Simulation summary

the CaZnAs(010) surface (C2/m) (6.3 Å film) was studied in hybrid DFT (HSE06), where its EA equals 3.08 eV.

Within SG4, Co5NiAl6 (P2/m) is found to have a D(E) averaged from about 0.4 eV below to about 0.4 eV above EF of 0.547 states/eV per atom.

A Bi-on-Hf substitution (site 2 of 4) in Hf4Ti3C2N5 (R3m) (25% Bi) was studied in rev-vdW-DF2, where its D(E) averaged from about 0.4 eV below to about 0.4 eV above EF equals 0.258 states/eV per atom.

Cd4SSe2Te (Amm2) was studied in PBEsol+D3(BJ), where its theoretical band gap equals 0.15 eV.

Within r2SCAN+D4, a neutral Zn vacancy (next to 4 S) in CdZn2S2Se (R3m) (24-atom cell, from the pure elements) is found to have a formation energy of 4.10 eV.

A neutral Ca vacancy in Ca2VO3 (Immm) (36-atom cell) was studied in PBEsol+DMFT, where its max. long-lived d moment (PM state) equals 2.941 Bohr magnetons and its max. d-shell μ_inst equals 3.011 Bohr magnetons.

the NaLi2LaP2(11-20) surface (P-3m1) (8.6 Å film) was studied in DFT-PBEsol, where its E_vac − E_VBM equals 3.71 eV.

Within MACE-MPA-0 (machine-learned potential), the (101) surface of Ba9Ga4 (I4/m) (10.4 Å film) is found to have a surface energy per unit area of 0.21 J/m2.

Within GFN1-xTB (tight binding), Si4GeSn3 (P3m1) is found to have a Voigt–Reuss–Hill shear modulus of 23.79 GPa, a VRH Young's modulus of 63.71 GPa, a second-order elastic constant C11 of 97.96 GPa, a second-order elastic constant C12 of 49.45 GPa, a second-order elastic constant C13 of 46.07 GPa and a second-order elastic constant C33 of 114.8 GPa.

Within DFT (r2SCAN), a Mg-on-Li substitution in LiH2AsOF6 (Imma) (1 in 4) (remark: doubtful: two programs disagree under PBEsol) is found to have an energy of substitution of -0.20 eV.

Within DFT (r2SCAN), TiTa5Pt2 (P-4m2) is found to have a second-order elastic constant C33 of 441.7 GPa, a second-order elastic constant C44 of 89.49 GPa, a νH of 0.287, a polycrystalline P-wave velocity of 4.838 km s⁻¹, a S-wave velocity of the polycrystalline material of 2.645 km s⁻¹ and a Debye characteristic temperature from elastic data of 341.9 K.

Within r2SCAN+SOC, a neutral Mo-site vacancy in Y3MoC3 (Cmcm) (28-atom cell) is found to have a D(E) averaged from about 0.4 eV below to about 0.4 eV above EF of 0.333 states/eV per atom.

Within r2SCAN+D3(BJ), Ag substituting for Na (site 1 of 2) in Na2Te2O7 (Imma) (1 in 8) is found to have an energy of substitution of 3.53 eV.

Within DFT-PBEsol, the NiCr2S4(001) surface (C2/m) (10.3 Å film) is found to have a surface energy per unit area of 1.31 J/m2.

The (010) surface of V4W5 (C2/m) (4.3 Å film) was studied in HSE03 (remark: doubtful: it includes the strain energy of another functional's geometry), where its surface energy per unit area equals 3.33 J/m2.

Within DFT (r2SCAN), a neutral O-site vacancy (next to 2 Al, 1 V and 1 Zn) in ZnVAlO4 (Imma) (28-atom cell) is found to have a D(E) averaged from about 0.4 eV below to about 0.4 eV above EF of 0.124 states/eV per atom, a spin polarization ratio near the Fermi energy of 99.79 %, a total spin magnetic moment of the cell of 8 Bohr magnetons and a largest local spin magnetic moment μ_spin of 1.663 Bohr magnetons.